MgIn2Ga2 (space group P4/mbm), Hg substituting for In, 1 in 12 by HSE => density of states within about 0.4 eV of the Fermi level 0.394 states/eV per atom
Ta₅Pt (space group Cmmm) by HSE (remark: doubtful: it includes the strain energy of another functional's geometry) => formation energy -0.29 eV/atom
Y₂ZrP₃ (space group I4/mmm), (1 0 0) surface, 7.7 Å thick by DFT-LDA => density of states within about 0.2 eV of the Fermi level 0.365 states/eV per atom
LiSr₂RuO₆ (space group Fm3̄m) by PBEsol+DMFT => largest lasting moment of a d shell in the paramagnet 0.419 μB, largest instantaneous moment of a d shell 1.744 μB
SnGeO₄ (space group Cmmm), Fe replacing Ge (FeGe), site fraction 1/8 by HSE (remark: doubtful) => computed widest gap near the Fermi level 1.383 eV
BaAg₂SiSTe₃ (space group Cm), Ge replacing Si (GeSi), site fraction 1/4 by GGA-PBEsol => computed widest gap near the Fermi level 0.472 eV, computed gap between filled and empty levels 0.472 eV
TaB₂ (tantalum diboride) (space group I4₁/amd), (1 0 0) surface, 6.4 Å thick by BEEF-vdW (remark: doubtful: it includes the strain energy of another functional's geometry) => surface energy 2.60 J/m2
TaTi₆Nb₅Al₁₂ (space group I4mm) by HSE => computed band gap 0.00 eV